DFT results

compound & functional & remark & net magnetic moment [μB per atom] \\
\hline
molysite (FeCl$_3$) & TASK & not the ground state & 1.25 \\